First-principles data

According to r2SCAN, SnPtHoLi (F-43m) has a volume of 18.5 Å³ per atom.